{"compound": "YAuAgGa", "space_group": "Imm2", "method": "PBEsol", "DOS near EF (about ±0.4 eV) [states/eV per atom]": 0.363}
{"compound": "La2Pd4InAl", "space_group": "P-3m1", "method": "HSE12", "DOS near EF (about ±0.4 eV) [states/eV per atom]": 0.356}
{"compound": "MgNb2Ir3", "space_group": "P4/mmm", "system": "Nb_Mg⁰ defect, 24-atom cell", "method": "HSEsol", "DOS near EF (about ±0.4 eV) [states/eV per atom]": 0.578}
{"compound": "RbAgBr3", "space_group": "I4/m", "method": "r2SCAN+D3(BJ)", "DOS near EF (about ±0.4 eV) [states/eV per atom]": 0.236}
{"compound": "Ta2NbN3", "space_group": "P63/mmc", "method": "mBEEF", "DOS near EF (about ±0.4 eV) [states/eV per atom]": 0.263}
{"compound": "CaSn2Bi2", "space_group": "Cmcm", "system": "v_Bi⁰ defect (next to 4 Bi, 4 Ca and 4 Sn), 30-atom cell", "method": "HSE06", "DOS near EF (about ±0.4 eV) [states/eV per atom]": 0.404}
{"compound": "RhPdCu6", "space_group": "P4/mmm", "method": "OFR2", "DOS near EF (about ±0.4 eV) [states/eV per atom]": 0.698}
{"compound": "SnSbAs2", "space_group": "R3m", "system": "Pb_Sb defect, 1 in 7", "method": "GAM", "DOS near EF (about ±0.4 eV) [states/eV per atom]": 0.406}
{"compound": "ordered LaYAl0.5Ga1.5", "space_group": "P-4m2", "method": "r2SCAN", "DOS near EF (about ±0.4 eV) [states/eV per atom]": 0.454, "alloy formation enthalpy from the Fm-3m parent compounds LaYAl2 and LaYGa2 [meV/atom]": 5.683}
{"compound": "ordered Hf0.5Zr0.5Pd2In", "space_group": "P-6m2", "method": "PBEsol", "DOS near EF (about ±0.4 eV) [states/eV per atom]": 0.591}
{"compound": "Ba3Ti2InO9", "space_group": "P-3m1", "system": "B_i⁰ defect, 30-atom cell", "method": "vdW-DF2", "DOS near EF (about ±0.4 eV) [states/eV per atom]": 0.093, "electron spin polarization in an energy window around EF [%]": 13.64, "total magnetic moment per cell [μ_B]": 1, "maximum local spin moment [μ_B]": 0.572}
{"compound": "NbRhCu4", "space_group": "F-43m", "system": "neutral Cu vacancy, 24-atom cell", "method": "r2SCAN", "DOS near EF (about ±0.4 eV) [states/eV per atom]": 0.415}
{"compound": "Zr3AuC", "space_group": "Cmcm", "system": "v_Zr⁰ defect (15-fold site), 30-atom cell", "method": "r2SCAN+SOC", "DOS near EF (about ±0.4 eV) [states/eV per atom]": 0.674}
{"compound": "LaCu4Al8", "space_group": "Immm", "system": "neutral Al interstitial, 26-atom cell", "method": "LDA", "DOS near EF (about ±0.4 eV) [states/eV per atom]": 0.346}
{"compound": "Ir3S8", "space_group": "R-3", "system": "O_S defect (3-fold site), 1 in 24", "method": "MS-B86bl", "DOS near EF (about ±0.4 eV) [states/eV per atom]": 0.220}
{"compound": "Mg2Sc6CO", "space_group": "Fm-3m", "system": "v_O⁰ defect, 40-atom cell", "method": "r2SCAN+D3(BJ)", "DOS near EF (about ±0.4 eV) [states/eV per atom]": 0.818}